First-principles data

Calculations on HfFe₅ [F4̄3m] (uniaxial strain ∥ [110]: +1.2%) with r²SCAN yield a calculated E_g of 0.00 eV. Calculations on MgCd₄S₂Se₃ [R3m] (uniaxial strain ∥ [0001]: -4.5%) with GGA-PBEsol yield a softest optical mode frequency at q = 0 (negative if unstable) of 24.38 cm-1. Calculations on SrRu₂SiP [I4mm] with r²SCAN yield a volume of 18.0 Å^3/atom. Calculations on BaSeSO₆ [R3] (biaxially strained by -0.8% in the (0001) plane) with r2SCAN+rVV10 yield a calculated E_g of 4.46 eV. Calculations on Sr₂CaI₆ [P6̄2m] with r2SCAN+D3(BJ)-ATM yield a maximum zone-centre phonon frequency ω_max of the modelled cell of 143.1 cm-1. Calculations on CdSnPAs [I2₁2₁2₁] (biaxially strained by -2% in the (100) plane) with HISS yield a calculated E_g of 1.19 eV. With HISS, we obtain for Ba₂ZnO₂ClBr [I4mm] a calculated E_g^dir of 5.225 eV. Calculations on cubic potassium tantalum oxide (biaxially strained by -1.5% in the (110) plane) with WC yield a total energy per atom referenced to zero strain of 7.669 meV atom⁻¹ and an average in-plane stress (σ_xx + σ_yy)/2 (tensile > 0) of -6.593 GPa. Calculations on PrNiC2 [Amm2] with HSE06 yield a density of electronic states g(E) within roughly 0.2 eV on either side of the Fermi level of 0.271 states/eV per atom, a degree of spin polarisation around E_F of -0.56 % and a largest local spin magnetic moment μ_spin of 1.982 μ_B. Calculations on Y₄AlGaSi₄ [C2/m] with GGA-PBEsol yield a formation energy of -0.79 eV/atom. With r2SCAN+SOC, we obtain for Ti5Pt3 [Cmmm] a calculated E_g of 0.00 eV. Calculations on PtTe2 [P-3m1] (+1% uniaxial strain along [11-20], other dimensions held) with GGA-PBEsol yield a density of electronic states g(E) within roughly 0.2 eV on either side of the Fermi level of 0.414 states/eV per atom, a mean magnitude of the group velocity on the Fermi surface of 5.760 10⁵ m/s, a total energy per atom referenced to zero strain of 1.235 meV atom⁻¹ and a uniaxial stress (+ tensile, − compressive) of 1.623 GPa. Calculations on Rb₂TeF₄Br₂ [I4/mmm] with GGA-PBEsol yield a volume of 27.5 Å^3/atom. With WC, we obtain for NbCu [P4/mmm] a density of electronic states g(E) within roughly 0.2 eV on either side of the Fermi level of 0.839 states/eV per atom and a mean magnitude of the group velocity on the Fermi surface of 5.402 10⁵ m/s. With HSE06, we obtain for TiZrSi2 [C2/m] a density of electronic states g(E) within roughly 0.2 eV on either side of the Fermi level of 0.370 states/eV per atom and a mean magnitude of the group velocity on the Fermi surface of 5.346 10⁵ m/s. With BLYP, we obtain for BaZnCu [P6̄m2] a density of electronic states g(E) within roughly 0.2 eV on either side of the Fermi level of 0.655 states/eV per atom and a mean magnitude of the group velocity on the Fermi surface of 5.472 10⁵ m/s.